Computed values

* cyclo[CH2CH2CH2CH2CHCH] adsorbed on Ru(0001): rev-vdW-DF2 minimum adsorbate–surface C–Ru distance 2.18 angstrom, minimum adsorbate–surface H–Ru distance 1.86 angstrom, r_max(C–C), adsorbate-internal bonds 1.54 angstrom, d_C–H of the adsorbed species 1.17 angstrom